First-principles data

Formula; Space group; Case; Method; Remark; Result
Zr3TiSiAl3; Pm; -; PBE; doubtful; DOS at EF 0.622 states/eV per atom
lutetium monoselenide; F4̄3m; -; LDA; -; "DOS at EF 0.513 states/eV per atom; Fermi velocity averaged over the Fermi surface 6.006 10⁵ m/s; total energy with respect to the NaCl-type structure 512.0 meV per atom"
ordered Si₀.₅Ge₀.₅; Fm3̄m; -; PBEsol; -; "DOS at EF 0.451 states/eV per atom; Fermi velocity averaged over the Fermi surface 13.92 10⁵ m/s"
Co2Fe2Ni; I4mm; -; LDA; -; "DOS at EF 0.868 states/eV per atom; spin polarisation of the electronic states near the Fermi level -38.29 %; maximum site-projected spin moment 2.351 μ_B"
ordered TiTa₀.₅Nb₀.₅SiGe; Pmm2; -; PBE; -; DOS at EF 0.503 states/eV per atom
SnCuO₂; P4mm; -; LDA (VWN); -; "DOS at EF 0.486 states/eV per atom; Fermi velocity averaged over the Fermi surface 3.082 10⁵ m/s"
CdAuSb; P4/nmm; at 4 GPa; WC; -; DOS at EF 0.241 states/eV per atom
InBP₂; R3m; at 6 GPa; PBE+D3; -; "DOS at EF 0.170 states/eV per atom; Fermi velocity averaged over the Fermi surface 4.675 10⁵ m/s"